cubic diamond (C), P_C, substitution level 1/32 by PBEsol+D3(BJ) -> calculated largest energy gap near the Fermi level 3.555 eV, calculated E_LUMO − E_HOMO 0.000 eV; vs observed: undoped C (diamond, Fd-3m): band gap = 5.4 eV (298 K)
tetragonal HfPdCuSi2 [I-4m2, no. 119] by r2SCAN -> average volume per atom 14.8 Å^3/atom
CaPd12Sn3 [P4/mmm], Ga substituting for Sn (site 2 of 2), 1 in 6 by HSE06 -> energy of substitution 0.37 eV
Ba2NiCu [R3m], (11-20) surface, 6.4 Å film by r2SCAN -> average nearest-neighbor distance 2.739 Å, z_max − z_min of the slab's atomic positions 4.487 Å, minimum nearest-neighbour distance 2.308 Å
monoclinic ZrTiSe3Te [Pm, no. 6], neutral Te_Ti (next to 6 Se), 24-atom host supercell by HSE06+D3(BJ) -> DOS within ~0.4 eV of EF 0.157 states/eV per atom
tetragonal MoPt8(100) surface [I4/mmm, no. 139], film 8.3 angstroms in thickness by r2SCAN -> DOS within ~0.2 eV of EF 1.027 states/eV per atom
Mn2Rh3Ge [P-3m1] by WC -> DOS within ~0.2 eV of EF 0.283 states/eV per atom, spin polarisation of the electronic states near the Fermi level 69.25 %, highest spin moment of any atom 3.740 μ_B
orthorhombic Ti2Ru [Cmcm, no. 63] by HSE06 -> calculated energy band gap 0.00 eV
A15 Nb3Ge, Ta_Nb, substitution level 1/24 by r2SCAN -> cell parameter a 5.147 Å, relative variation of the volume per atom 0.020 %
tetragonal YFe2Ge2(100) surface [I4/mmm, no. 139], film 5.9 angstroms in thickness by PBEsol -> DOS within ~0.2 eV of EF 0.786 states/eV per atom, spin polarisation of the electronic states near the Fermi level -17.70 %, highest spin moment of any atom 1.888 μ_B
monoclinic Cd3Zn3S2Se4 [Pm, no. 6], Cl_S (next to 2 Cd and 2 Zn), substitution level 1/4 by LDA (remark: doubtful: it includes the strain energy of another functional's geometry) -> energy of substitution 0.85 eV
monoclinic La2YLuO6 [P21/c, no. 14], Hf_Lu, substitution level 1/4 by r2SCAN -> calculated largest energy gap near the Fermi level 4.597 eV, calculated E_LUMO − E_HOMO 0.000 eV
ZrSnS3Se [Cm], Br substituting for S (site 4 of 6), 16.7% Br by PBEsol -> DOS within ~0.4 eV of EF 0.234 states/eV per atom
AlB2 [P6/mmm], O substituting for B, 2.08% O by r2SCAN+rVV10 -> DOS within ~0.4 eV of EF 0.116 states/eV per atom
cubic RhCoAl2(110) surface [Fm-3m, no. 225], film 4.1 angstroms in thickness by PBEsol -> vacuum work function 4.83 eV
Cr5Fe3 [Cmmm], (010) surface, 5.9 Å film by r2SCAN (remark: doubtful) -> net magnetic moment μ 1.22 μB per atom